{"compound": "Ta-site Ge in amorphous TaC", "system": "avg. over sites", "method": "PBEsol on r2SCAN geometries", "remark": "not checked against measurements; a learned potential made the glass; sites were chosen for an easy hop of the host's atom", "barrier to hop into a neighbouring Ta vacancy [eV]": 0.26}
{"compound": "CoCl2 adsorbed on Co/Si-terminated CoSi(100) precovered with 13.7 Si per nm²", "system": "1.17 nm² cell", "method": "rev-vdW-DF2", "remark": "it may split as it lands", "net Bader charge on the adsorbate [e]": -1.54, "work function change on adsorption [eV]": 0.19, "highest harmonic wavenumber of the adsorbate [cm-1]": 282}
{"compound": "amorphous InGaZnO4 cooled from the melt at 3 K/ps", "system": "Ga atom (with a share of the trapped electrons; neighbours O at 1.91, 1.93 and 1.97 Å; nearest metal Zn at 2.42 Å; 3.77 Å from the defect) at interstitial H (charge -1; as a hydroxyl; nearest metals Zn at 2.5 Å, In at 2.6 Å, In at 2.7 Å, In at 2.7 Å and In at 2.7 Å)", "method": "LAK ΔSCF on r2SCAN geometries", "remark": "not checked against measurements; a learned potential made the glass; metals trap two of the electrons, and in HSE06 such forms are almost never as stable as charge +1; includes a lasting rearrangement of the glass; without the cell's charged background, about 0.2 eV higher per unit of positive charge", "core-level Ga 2p binding-energy shift (relative to its element's mean in the defect-free film) [eV]": -0.62}
{"compound": "dissociation of adsorbed (CH3)3CNH2 into adsorbed CH3C(CH2)(CH3)NH2 and H on CH2CHCHCH2-precovered Mo(110) (1.8 CH2CHCHCH2 per nm²)", "system": "slab cell with a surface area of 1.12 nm²", "method": "harmonic transition-state theory on RPBE//rev-vdW-DF2", "remark": "the layer has a lower arrangement that the search missed; any barrier to entering the layer is left out; may be too fast, as any rise to the separated fragments isn't counted", "log10 of the reaction probability per collision from the gas (300 °C, if the layer doesn't block it)": -12.3}
{"compound": "LiF (100) surface", "system": "reaction Li(DME)* + F* → Li vacancy + LiF(DME)(g) (DME = 1,2-dimethoxyethane) at a top Li atom (originally bonded to 5 F), 1.18 nm² slab cell", "method": "ωB97M-V//r2SCAN+rVV10", "remark": "not checked against measurements", "desorption energy of the etch product [eV]": 3.51}
{"compound": "Ta(NH3)I5* → TaI5* + NH3* on TaN(10-11) (ε phase, N-term.)", "method": "optB88-vdW//rev-vdW-DF2", "remark": "the same calculation in rev-vdW-DF2 missed its lab check; the path may rise further; only an estimate, as no saddle converged; a reactant or product has no intact minimum; further bonds break past the saddle", "activation barrier from the adsorbed reactant [eV]": 0.02}
{"compound": "Rh(MeCp)(chd) adsorbed on Rh(211) precovered with 7.9 O per nm²", "system": "1.78 nm² cell, chd: 1,3-cyclohexadiene", "method": "rev-vdW-DF2", "remark": "the layer rearranges into a higher form than its reference, and a lower one may exist; an adsorbate's ring lies on the surface, and has nearly left its metal", "net Bader charge on the adsorbate [e]": 0.32, "work function change on adsorption [eV]": -0.74, "highest harmonic wavenumber of the adsorbate [cm-1]": 3089}
{"compound": "free-standing SnO2 in the rutile structure (P42/mnm, (100) slab, thickness = 6 cation layers)", "system": "2×1 supercell of 30 Å², on each face 2 O sites each replaced by 2 F", "method": "r2SCAN+rVV10", "remark": "not checked against measurements", "surface energy (mean of both faces, relative to the crystal and free HF and H2O at 0 K) [J/m2]": -0.2, "energy relative to the bulk rutile (P42/mnm) phase and free HF and H2O at 0 K [meV per cation]": -56.5, "energy change from the bare film (per O replaced by 2 F, taking up HF and giving off H2O, negative if favorable) [eV]": -1.765, "magnitude of the difference between its faces' vacuum levels [eV]": 0.00, "change in ionisation energy from the bare film (from the bulk band edge, mean of both faces) [eV]": 1.45}
{"compound": "CO2 adsorbed on Ir(211) precovered with 9.1 CO per nm²", "system": "1.09 nm² cell", "method": "rev-vdW-DF2", "remark": "this method missed its lab check on clean surfaces", "adsorption energy (negative if bound) [eV]": -0.18}
{"compound": "cubic gallium(III) antimonide", "space_group": "#216", "system": "Si_Sb at the Sb core of the 30° Shockley partial dislocation, Burgers vector 1/6⟨112⟩, line along ⟨110⟩, glide plane (111), core structure: glide set, with its core atoms paired along the line, one defect per 17.3 Å of line", "method": "r2SCAN", "distance from Si to its nearest atom (at the core, charge -1) [Å]": 2.39, "Löwdin charge of Si (at the core, charge -1) [e]": 0.01, "distance of its best site from the core's centre (charge -1) [Å]": 1.2, "excess Voronoi volume of its best site in the clean core (charge -1) [%]": 8.7}
{"compound": "(10-10) face of α-quartz SiO2 carrying 7.6 vicinal silanol groups per nm²", "system": "etch step (*O)2SiF2 + HF(g) + NH3(g) → (*O)SiF3 + *OH + NH3(g) (HF breaking the Si-O back bond, with NH3 as the proton's relay; once the site has reacted with 1 HF), A_cell = 1.31 nm²", "method": "transition-state theory on HSE06-D3(BJ)//r2SCAN+rVV10 with a ωB97M-V cluster correction", "remark": "r2SCAN+rVV10 missed its lab check on barriers; a lower path may exist; a proton is already shared or passed in the adsorbed state; the products lie above the transition state", "log10 of the rate constant of crossing the barrier in s⁻¹ (from the adsorbed state, 25 °C)": -4.5, "log10 of the rate constant of crossing the barrier in s⁻¹ (from the adsorbed state, 250 °C)": 3.1, "log10 of the rate constant of crossing the barrier in s⁻¹ (from the adsorbed state, 600 °C)": 7.2}
{"compound": "gas-phase dissociation ScCl2(OtBu)⁻ → ScCl2⁻ + OtBu", "method": "ωB97M-V//ωB97X-D3(BJ)", "remark": "not checked against measurements; unsure, as CCSD(T) disagrees", "dissociation energy at 0 K [eV]": 4.80}